Q: What does r2SCAN+rVV10 give for the etch step (*N)3Si(OH) + H2O(g) → (*N)2Si(OH)2 + *NH (H2O breaking the Si-N back bond) on amorphous Si3N4 with 4.3 NH2 and 4.3 NH per nm² (at the Si that starts bonded to O at 1.65, N at 1.74, N at 1.75 and N at 1.77 Å, whose 1.77 Å bond breaks, 1.16 nm² cell) (remark: this method missed its lab check on barriers; a lower path may exist; its edge-sharing tetrahedra may be unusually reactive; one patch of a glass that a learned potential made; one site of one small amorphous model; the surface is metastable, as it has a lower form)?
A: The energy barrier from the adsorbed reactants to the transition state is 2.26 eV, the transition-state energy minus the sum of the isolated reactant energies is 1.60 eV and the backward barrier is 1.03 eV.

Q: What does r2SCAN+rVV10 give for the reaction O-Ti(C5H5)(NMe2)2* + NH3 → O-Ti(C5H5)(NH2)(NMe2)* + HNMe2 (co-reactant's ligand exchange; following O-H* + TiCp(NMe2)3 → O-Ti(C5H5)(NMe2)2* + HNMe2; the grafted Ti is bonded to one O of the surface) on α-cristobalite SiO2(101) with 4.9 single silanols per nm² (1.63 nm² cell) (remark: this method missed its lab check on barriers; a higher saddle may lie on the way)?
A: The E_a (from the adsorbed state) is 0.89 eV, the energy of the activated complex with the isolated reactants taken as zero is 0.13 eV, the reverse barrier from an intermediate is 0.34 eV and the overall activation energy (maximum energy increase from any state to any later state, including desorption) is 0.99 eV.

Task: estimate the HSE06-D3(BJ)//r2SCAN+rVV10 result for the etch step (*Ge)Si(OH)3 + HF(g) → *GeH + SiF(OH)3(g) (HF breaking the last Si-Ge back bond) on hydrogen-terminated germanium (111) with one Ge-H bond per top-layer atom (1.25 nm² cell) (remark: r2SCAN+rVV10 missed its lab check on barriers).
Answer: energy barrier from the adsorbed reactants to the transition state 1.70 eV, transition-state energy minus the sum of the isolated reactant energies 1.21 eV and reverse barrier height measured from the adsorbed product state 2.41 eV